DFT results

Pm-3m YZn(100) on I4/mcm Fe2B(001); r2SCAN+rVV10; separation work 4.17 J/m^2; minimum atom–atom distance between film and substrate 2.75 Å; contact potential across the interface -2.32 eV
Fd-3m ZrW2(111) on P42/mnm MgF2(101); r2SCAN+rVV10; minimum atom–atom distance between film and substrate 2.15 Å; interface dipole 0.12 eV
Zr2Rh on germanium(110); r2SCAN with HSE06 band edges (remark: this method failed its lab check); ΦBn 0.56 eV; ΦBp 0.09 eV
rhodium(110) [Fm-3m]/boron nitride (0001) [P63/mmc] stack; r2SCAN+rVV10 (remark: this method failed a lab check: work of separation); separation work 0.99 J/m^2